Calculated properties

compound	symmetry	system	functional	remark	result	experiment
BaIn4	I4/mmm	(100) face, thickness t = 9.9 Å	DFT (r2SCAN)	doubtful: it includes the strain energy of another functional's geometry	surface formation energy 0.53 J/m2	-
TiSnSe	P3m1	(11-20) face, thickness t = 6.7 Å	DFT-PBEsol	-	density of states within about 0.2 eV of the Fermi energy 0.793 states/eV per atom	-
rock-salt YN	Fm-3m	(001) surface, 7.3 Å film	DFT (r2SCAN)	-	VBM depth below vacuum 3.28 eV	-
TaWS4	P-6m2	arsenic substituting for sulfur (As_S) (next to 3 Ta), 1 out of 16	PBE+D3(BJ)	-	unit-cell edge length a 3.219 angstrom; cell parameter along the c axis 12.14 angstrom; ⟨d⟩ from the doped site to its 3 NNs 2.638 angstrom; relative variation of the volume per atom 0.403 %	-
Li3Bi	P63/mmc	(0001) face, thickness t = 4.2 Å	PBE+D3(BJ)	-	VBM depth below vacuum 2.84 eV	Li3Bi (Fm-3m): ionisation energy = 3.6 eV (photoemissive threshold)
SrInSn	P63/mmc	-	hybrid DFT (HSE06)	-	calculated bandgap energy 0.00 eV	-
InGa2As3	Cm	neutral As vacancy (next to 2 Ga and 2 In), 30-atom cell, from the pure elements	revPBE+D3	doubtful: it includes the strain energy of another functional's geometry	formation energy E_f 2.59 eV	-
NbP	I41md	(110) face, thickness t = 7.0 Å	SevenNet-0 (machine-learned potential)	-	surface formation energy 1.68 J/m2	-